formula & system & theory & remark & result \\
\hline
amorphous SiO2 with 4.1 OH per nm² & reaction [C4H9O3P]H* + Ru(EtCp)(dmpd) → [C4H9O3P]Ru(EtCp)* + Hdmpd (Ru(EtCp)(dmpd) = (2,4-dimethylpentadienyl)(ethylcyclopentadienyl)ruthenium) at a full inhibitor layer of butylphosphonic acid (bound by BuPO3H2 + OH* → PC4H10O3* + H2O; 3.4 per nm²), 1.45 nm² cell & ωB97M-V//r2SCAN+rVV10 & not checked against measurements; a higher saddle may lie on the way; an unconfirmed saddle; one patch of a glass that a learned potential made; the slab has a lower form & transition-state energy relative to the separated reactants 0.64 eV; activation energy Ea referenced to the adsorbed state 1.62 eV \\
P-doped amorphous SiO2 (PSG) with eight Si atoms for every P atom (simulation cell Si32P4O74) & reaction Si-O + NH3 → Si-NH2 + H-O of one molecule with one Si-O bond, mean over 3 typical bonds & r2SCAN+rVV10 & barely checked against measurements; the glass is a bond-switching model; probably about 0.2 eV too low, to judge by coupled cluster on molecules; at some sites the attacked bond doesn't fully break; at some sites a higher saddle may lie on the way & reaction barrier measured from the free molecule and the empty glass 1.87 eV; Ea (from the molecule's lowest state next to the bond) 2.18 eV \\